H-decorated Si dangling bond with one back bond each to Ge, O and Si near the interface of the HfO2/SiO2 stack with Si0.5Ge0.5(001) coherently strained to Si, depth 0.4 Å in Si0.5Ge0.5, interface 4 = lower (001) Si0.5Ge0.5 face meeting SiO2; HISS (remark: one site in one model; shallow levels aren't counted; a lower structure may be missing); sole stable charge state within the Si0.5Ge0.5 band gap: 0.00 e